First-principles data

According to transition-state theory with Eckart tunneling on ωB97M-V//ωB97X-D3(BJ), the formation of MoOF₃ and SiCl₃F from MoOF₄ and SiCl₃ via gas-phase abstraction (remark: not checked against measurements; part of the path wasn't followed, so the barrier may be higher; overstated, as the saddle lies below the reactants) has a log10 of the per-collision reaction probability at 100 °C in the high-pressure limit of -4.3, a log10 of the per-collision reaction probability at 200 °C in the high-pressure limit of -4.6, a log10 of the per-collision reaction probability at 300 °C in the high-pressure limit of -4.7 and a log10 of the per-collision reaction probability at 400 °C in the high-pressure limit of -4.8.
At the transition-state theory on optB88-vdW//r2SCAN+rVV10 level, the reaction [C2H6N]* + Ru(EtCp)(dmpd) → dmpd* + [C2H6N]Ru(EtCp) (Ru(EtCp)(dmpd) = (2,4-dimethylpentadienyl)(ethylcyclopentadienyl)ruthenium) at a full inhibitor layer of bis(dimethylamino)dimethylsilane (bound by SiMe2(NMe2)2 → SiC4H12N* + C2H6N*; 1.1 per nm²) on pristine (100) surface of TiN (supercell area 1.78 nm², p_gas = 10 Pa) (remark: not checked against measurements; a higher saddle may lie on the way; a structure isn't fully relaxed; an upper limit; from a constrained structure, not a true saddle; the true top may be higher; with estimated vibrations) shows a log10 of the reaction probability per surface collision at 250 °C of -34.3.
According to transition-state theory on optB88-vdW//r2SCAN+rVV10, the reaction MoCl5 → MoCl4* + Cl* at a full inhibitor layer of 2,2,6,6-tetramethyl-3,5-heptanedione (enol) (bound by Hthd → C11H19O2* + ½ H2; 1.3 per nm²), less one molecule per cell, on pristine Mo(110) (supercell area 1.54 nm², p_gas = 10 Pa) (remark: not checked against measurements; an upper limit; with estimated vibrations) has a log10 of the reaction probability per surface collision at 400 °C of 0.0.
At the transition-state theory with Eckart tunneling on ωB97M-V//ωB97X-D3(BJ) (ωB97X-V for some structures) level, the gas-phase reaction MoOF4 + cyclo[OSiH2OSiH2OSiH2OSiH2] → MoO(OSiH2OSiH2OSiH2OSiH2F)F3 (second reactant: a molecular model of a siloxane ring of four Si; surface modeled: silica) (remark: not checked against measurements) shows a log10 of the per-collision reaction probability at 100 °C in the high-pressure limit of -8.4, a log10 of the per-collision reaction probability at 200 °C in the high-pressure limit of -7.8, a log10 of the per-collision reaction probability at 300 °C in the high-pressure limit of -7.4 and a log10 of the per-collision reaction probability at 400 °C in the high-pressure limit of -7.1.
At the transition-state theory on rev-vdW-DF2//r2SCAN+rVV10 level, the reaction O-H* + HfCp(NMe2)3 → O-Hf(C5H5)(NMe2)2* + HNMe2 (HfCp(NMe2)3 = (cyclopentadienyl)tris(dimethylamido)hafnium) on β-Si3N4(0001) with 6.0 OH and 6.0 NH per nm² (1.50 nm² cell, gas at 10 Pa) (remark: this method missed its lab check on sticking probabilities; an upper limit; no saddle was found; the slab has a lower form) shows a log10 of the reaction probability per surface collision at 250 °C of 0.0.
At the transition-state theory on HSE06-D3(BJ)//r2SCAN+rVV10 level, the reaction O-H* + MoCl5 → O-MoCl4* + HCl at a full inhibitor layer of aniline (bound by aniline + OH* → C6H6N* + H2O; 4.2 per nm²), less one molecule per cell, on native copper oxide modeled as Cu₂O(100) with 5.6 bridging OH nm⁻² (supercell area 1.43 nm², p_gas = 10 Pa) (remark: not checked against measurements; an unconfirmed saddle; its electronic state is in doubt; with estimated vibrations) shows a log10 of the reaction probability per surface collision at 400 °C of -0.2.
According to transition-state theory on r2SCAN+rVV10, the reaction [C2H3O2]* + TiCl4 → Cl* + [C2H3O2]TiCl3* at a full inhibitor layer of acetic acid (bound by AcOH → C2H3O2* + ½ H2; 7.6 per nm²) on pristine Ru(0001) (supercell area 1.57 nm², p_gas = 10 Pa) (remark: not checked against measurements; with estimated vibrations) has a log10 of the reaction probability per surface collision at 250 °C of -16.6.
According to transition-state theory on r2SCAN+rVV10, the reaction O-H* + AlMe2(OiPr) → O-AlMe2* + iPrOH (AlMe2(OiPr) = isopropoxodimethylaluminium) on OH-terminated amorphous HfO₂ (6.7 OH nm⁻²) (supercell area 1.19 nm², p_gas = 10 Pa) (remark: this method missed its lab check on sticking probabilities; one patch of a glass that a learned potential made) has a log10 of the reaction probability per surface collision at 250 °C of 0.0.
According to transition-state theory with Eckart tunneling on ωB97M-V//ωB97X-D3(BJ), the gas-phase abstraction SnCl4 + SiH3 → SnCl3 + SiH3Cl (remark: overstated, as the saddle lies below the reactants) has a log10 of the per-collision reaction probability at 100 °C in the high-pressure limit of -4.7, a log10 of the per-collision reaction probability at 200 °C in the high-pressure limit of -4.5, a log10 of the per-collision reaction probability at 300 °C in the high-pressure limit of -4.3 and a log10 of the per-collision reaction probability at 400 °C in the high-pressure limit of -4.2.
According to transition-state theory with Eckart tunneling on ωB97M-V//ωB97X-D3(BJ), the gas-phase formation of BCl₂OCH(CH₃)₂ and HCl from BCl₃ and CH₃CH(CH₃)OH by protonolysis (remark: this method missed its lab check on rates) has a log10 of the per-collision reaction probability at 100 °C in the high-pressure limit of -7.4, a log10 of the per-collision reaction probability at 200 °C in the high-pressure limit of -7.1, a log10 of the per-collision reaction probability at 300 °C in the high-pressure limit of -6.8 and a log10 of the per-collision reaction probability at 400 °C in the high-pressure limit of -6.6.
At the transition-state theory with Eckart tunneling on ωB97M-V//ωB97X-D3(BJ) level, the gas-phase oxidative addition of Si₂H₆ to PtCl₂(CO) to form Pt(SiH₃)₂Cl₂(CO) (remark: this method missed its lab check on rates; in ωB97M-V at 300 °C it's limited by collisions, so only an upper bound; overstated, as the saddle lies below the reactants; may be far slower at low pressure) shows a log10 of the per-collision reaction probability at 100 °C in the high-pressure limit of 0.0, a log10 of the per-collision reaction probability at 200 °C in the high-pressure limit of 0.0, a log10 of the per-collision reaction probability at 300 °C in the high-pressure limit of 0.0 and a log10 of the per-collision reaction probability at 400 °C in the high-pressure limit of -0.1.
At the transition-state theory with Eckart tunneling on ωB97M-V//ωB97X-D3(BJ) level, the gas-phase ligand exchange Cu(Me-amd) + Al(CH3)3 → Cu(CH3) + Al(Me-amd)(CH3)2 (Me-amd: N,N'-dimethylacetamidinate) (remark: not checked against measurements; in ωB97M-V at 300 °C it's limited by collisions, so only an upper bound; overstated, as the saddle lies below the reactants) shows a log10 of the per-collision reaction probability at 100 °C in the high-pressure limit of 0.0, a log10 of the per-collision reaction probability at 200 °C in the high-pressure limit of 0.0, a log10 of the per-collision reaction probability at 300 °C in the high-pressure limit of 0.0 and a log10 of the per-collision reaction probability at 400 °C in the high-pressure limit of 0.0.
At the transition-state theory on HSE06-D3(BJ)//r2SCAN+rVV10 level, the reaction O-H* + Hf(NEtMe)4 → O-Hf(NEtMe)3* + HNEtMe (with further changes of bonds; Hf(NEtMe)4 = tetrakis(ethylmethylamido)hafnium) on OH-terminated amorphous SiO₂ (4.1 OH nm⁻²) (supercell area 1.45 nm², p_gas = 10 Pa) (remark: r2SCAN+rVV10 missed its lab check on sticking probabilities; an upper limit; no saddle was found; one patch of a glass that a learned potential made; the slab has a lower form) shows a log10 of the reaction probability per surface collision at 250 °C of 0.0.
According to transition-state theory with Eckart tunneling on ωB97M-V//ωB97X-D3(BJ), the gas-phase abstraction Ru(C2H5)Cp(CO)2 + CH3 → Ru(C2H4)Cp(CO)2 + CH4 (remark: not checked against measurements) has a log10 of the per-collision reaction probability at 100 °C in the high-pressure limit of -9.3, a log10 of the per-collision reaction probability at 200 °C in the high-pressure limit of -8.4, a log10 of the per-collision reaction probability at 300 °C in the high-pressure limit of -7.7 and a log10 of the per-collision reaction probability at 400 °C in the high-pressure limit of -7.2.
According to transition-state theory with Eckart tunneling on ωB97M-V//ωB97X-D3(BJ), the reaction of SiH₂I₂ with SiH₄ to form SiH₃SiH₂I and HI in the gas phase (remark: not checked against measurements) has a log10 of the per-collision reaction probability at 100 °C in the high-pressure limit of -32.7, a log10 of the per-collision reaction probability at 200 °C in the high-pressure limit of -26.5, a log10 of the per-collision reaction probability at 300 °C in the high-pressure limit of -22.4 and a log10 of the per-collision reaction probability at 400 °C in the high-pressure limit of -19.5.
At the transition-state theory with Eckart tunneling on ωB97M-V//ωB97X-D3(BJ) level, the homogeneous gas reaction in which TiI₄ and Al(C₂H₅)₃ swap ligands to yield Ti(C₂H₅)I₃ and Al(C₂H₅)₂I (remark: not checked against measurements; overstated, as the saddle lies below the reactants) shows a log10 of the per-collision reaction probability at 100 °C in the high-pressure limit of -5.0, a log10 of the per-collision reaction probability at 200 °C in the high-pressure limit of -5.3, a log10 of the per-collision reaction probability at 300 °C in the high-pressure limit of -5.5 and a log10 of the per-collision reaction probability at 400 °C in the high-pressure limit of -5.6.
At the transition-state theory with Eckart tunneling on ωB97M-V//ωB97X-D3(BJ) level, the gas-phase reaction MoO2Br2 + B(OH)(OSiH3)2 → MoO2(OB(OSiH3)2)Br + HBr (second reactant: a molecular model of boron's hydroxyl; surface modeled: silica) (remark: not checked against measurements; another of the model's groups binds in the highest saddle, which may lie too low) shows a log10 of the per-collision reaction probability at 100 °C in the high-pressure limit of -13.7, a log10 of the per-collision reaction probability at 200 °C in the high-pressure limit of -12.2, a log10 of the per-collision reaction probability at 300 °C in the high-pressure limit of -11.2 and a log10 of the per-collision reaction probability at 400 °C in the high-pressure limit of -10.5.
According to transition-state theory on ωB97M-V//r2SCAN+rVV10, the reaction O-H* + Mo(NtBu)2(NMe2)2 → O-Mo(NtBu)2(NMe2)* + HNMe2 (Mo(NtBu)2(NMe2)2 = bis(tert-butylimido)bis(dimethylamido)molybdenum) at a full inhibitor layer of (dimethylamino)trimethylsilane (bound by SiMe3(NMe2) + H* → SiC3H9* + C2H7N; 2.7 per nm²), less one molecule per cell, on OH-terminated amorphous Al₂O₃ (7.2 OH nm⁻²) (supercell area 1.11 nm², p_gas = 10 Pa) (remark: not checked against measurements; from a constrained structure, not a true saddle; one patch of a glass that a learned potential made; the slab has a lower form; the true top may be higher; with estimated vibrations) has a log10 of the reaction probability per surface collision at 250 °C of -5.2.
At the transition-state theory with Eckart tunneling on ωB97M-V//ωB97X-D3(BJ) level, the gas-phase silylation MoO2F2 + Si2H6 → MoO2(SiH3)F + SiH3F (remark: not checked against measurements) shows a log10 of the per-collision reaction probability at 100 °C in the high-pressure limit of -23.2, a log10 of the per-collision reaction probability at 200 °C in the high-pressure limit of -19.4, a log10 of the per-collision reaction probability at 300 °C in the high-pressure limit of -16.9 and a log10 of the per-collision reaction probability at 400 °C in the high-pressure limit of -15.1.
According to transition-state theory on rev-vdW-DF2//r2SCAN+rVV10, the reaction Mo(PhEt)2 → C16H19Mo* + H* (by C-H scission; Mo(PhEt)2 = bis(ethylbenzene)molybdenum) at a full inhibitor layer of butanethiol (bound by BuSH → C4H9* + S* + ½ H2; 2.7 per nm²) on bare W(110) (1.48 nm² cell, gas at 10 Pa) (remark: not checked against measurements; a structure isn't fully relaxed; an unconfirmed saddle; the inhibitors move aside, over an unknown barrier; with estimated vibrations) has a log10 of the reaction probability per surface collision at 250 °C of -10.3.
At the transition-state theory with Eckart tunneling on ωB97M-V//ωB97X-D3(BJ) level, the gas-phase silylation Rh(hfac)(CO)2 + Si2H6 → Rh(SiH3)(CO)2 + SiH3OC(CF3)(CHC(CF3)(O)) (hfac: hexafluoroacetylacetonate) (remark: not checked against measurements) shows a log10 of the per-collision reaction probability at 100 °C in the high-pressure limit of -16.4, a log10 of the per-collision reaction probability at 200 °C in the high-pressure limit of -14.1, a log10 of the per-collision reaction probability at 300 °C in the high-pressure limit of -12.6 and a log10 of the per-collision reaction probability at 400 °C in the high-pressure limit of -11.6.
At the transition-state theory with Eckart tunneling on ωB97M-V//ωB97X-D3(BJ) level, the gas-phase reaction SiCl3(CH2CH2CH3) + SiH3NHSiH3 → SiCl2(N(SiH3)2)(CH2CH2CH3) + HCl (second reactant: a molecular model of an imide bridge; surface modeled: silicon nitride) (remark: not checked against measurements; part of the path wasn't followed, so the barrier may be higher) shows a log10 of the per-collision reaction probability at 100 °C in the high-pressure limit of -17.5, a log10 of the per-collision reaction probability at 200 °C in the high-pressure limit of -15.3, a log10 of the per-collision reaction probability at 300 °C in the high-pressure limit of -13.9 and a log10 of the per-collision reaction probability at 400 °C in the high-pressure limit of -12.8.
According to transition-state theory with Eckart tunneling on ωB97M-V//ωB97X-D3(BJ), the reaction of Nb(CH₃)₃Cl₂ with SiH₄ to form Nb(SiH₃)(CH₃)₃Cl and HCl in the gas phase (remark: not checked against measurements) has a log10 of the per-collision reaction probability at 100 °C in the high-pressure limit of -28.1, a log10 of the per-collision reaction probability at 200 °C in the high-pressure limit of -22.9, a log10 of the per-collision reaction probability at 300 °C in the high-pressure limit of -19.4 and a log10 of the per-collision reaction probability at 400 °C in the high-pressure limit of -16.9.
At the transition-state theory on rev-vdW-DF2//r2SCAN+rVV10 level, the reaction O-H* + Hf(NEtMe)4 → O-Hf(NEtMe)3* + HNEtMe (Hf(NEtMe)4 = tetrakis(ethylmethylamido)hafnium) on amorphous MoO3 with 4.1 OH per nm² (a model of molybdenum's native oxide) (1.46 nm² cell, gas at 10 Pa) (remark: this method missed its lab check on sticking probabilities; an upper limit; no saddle was found; one patch of a glass that a learned potential made) shows a log10 of the reaction probability per surface collision at 250 °C of 0.0.
At the transition-state theory on optB88-vdW//r2SCAN+rVV10 level, the reaction Ru(tmm)(CO)3 → Ru(tmm)(CO)2* + CO (Ru(tmm)(CO)3 = tricarbonyl(trimethylenemethane)ruthenium) at a full inhibitor layer of 3-hexyne (bound by hexyne + H* → C6H11*; 2.7 per nm²) on OH-terminated amorphous TiO₂ (4.1 OH nm⁻²) (supercell area 1.46 nm², p_gas = 10 Pa) (remark: not checked against measurements; no saddle was found; one patch of a glass that a learned potential made; the products lie above the transition state; with estimated vibrations) shows a log10 of the reaction probability per surface collision at 250 °C of -21.6.
According to transition-state theory with Eckart tunneling on ωB97M-V//ωB97X-D3(BJ), the gas-phase oxidative addition of H₂ to CuCl to form CuH₂Cl (remark: this method missed its lab check on rates; needs a change of spin, so may be far slower; may be far slower at low pressure; a path in another spin may be far faster) has a log10 reaction probability per collision (100 °C, triplet channel, high-pressure limit) of -48.0, a log10 reaction probability per collision (200 °C, triplet channel, high-pressure limit) of -38.3, a log10 reaction probability per collision (300 °C, triplet channel, high-pressure limit) of -31.8 and a log10 reaction probability per collision (400 °C, triplet channel, high-pressure limit) of -27.3.
According to transition-state theory with Eckart tunneling on ωB97M-V//ωB97X-D3(BJ), the gas-phase reaction Si(CH3)3(N(CH3)2) + SiH(OSiH3)3 → Si(CH3)3(Si(OSiH3)3) + HN(CH3)2 (second reactant: a molecular model of a hydride; surface modeled: silica) (remark: not checked against measurements) has a log10 of the per-collision reaction probability at 100 °C in the high-pressure limit of -33.0, a log10 of the per-collision reaction probability at 200 °C in the high-pressure limit of -27.5, a log10 of the per-collision reaction probability at 300 °C in the high-pressure limit of -23.9 and a log10 of the per-collision reaction probability at 400 °C in the high-pressure limit of -21.4.
According to transition-state theory with Eckart tunneling on ωB97M-V//ωB97X-D3(BJ), the homogeneous gas reaction in which SnCl₄ and SiH₂Cl₂ swap ligands to yield SnHCl₃ and SiHCl₃ (remark: not checked against measurements) has a log10 of the per-collision reaction probability at 100 °C in the high-pressure limit of -24.0, a log10 of the per-collision reaction probability at 200 °C in the high-pressure limit of -20.1, a log10 of the per-collision reaction probability at 300 °C in the high-pressure limit of -17.6 and a log10 of the per-collision reaction probability at 400 °C in the high-pressure limit of -15.8.
According to transition-state theory with Eckart tunneling on ωB97M-V//ωB97X-D3(BJ), the gas-phase reaction HF + Si(NH2)3 → H + SiF(NH2)3 (second reactant: a molecular model of a K centre, which is a threefold Si with an unpaired electron; surface modeled: silicon nitride) (remark: not checked against measurements) has a log10 of the per-collision reaction probability at 100 °C in the high-pressure limit of -9.1, a log10 of the per-collision reaction probability at 200 °C in the high-pressure limit of -8.1, a log10 of the per-collision reaction probability at 300 °C in the high-pressure limit of -7.5 and a log10 of the per-collision reaction probability at 400 °C in the high-pressure limit of -6.9.
According to transition-state theory with Eckart tunneling on ωB97M-V//ωB97X-D3(BJ), the gas-phase reaction MoOF4 + cyclo[NHSiH2NHSiH2] → Mo(cyclo[NSiH2NHSiH2])(OH)F4 (second reactant: a molecular model of a silazane ring of two Si; surface modeled: silicon nitride) (remark: not checked against measurements; a structure keeps a stray imaginary mode) has a log10 of the per-collision reaction probability at 100 °C in the high-pressure limit of -24.5, a log10 of the per-collision reaction probability at 200 °C in the high-pressure limit of -20.6, a log10 of the per-collision reaction probability at 300 °C in the high-pressure limit of -18.0 and a log10 of the per-collision reaction probability at 400 °C in the high-pressure limit of -16.2.
At the transition-state theory with Eckart tunneling on ωB97M-V//ωB97X-D3(BJ) level, the gas-phase abstraction Si(CH3)3(N(CH3)2) + CH3 → Si(CH2)(CH3)2(N(CH3)2) + CH4 shows a log10 of the per-collision reaction probability at 100 °C in the high-pressure limit of -10.1, a log10 of the per-collision reaction probability at 200 °C in the high-pressure limit of -9.0, a log10 of the per-collision reaction probability at 300 °C in the high-pressure limit of -8.2 and a log10 of the per-collision reaction probability at 400 °C in the high-pressure limit of -7.6.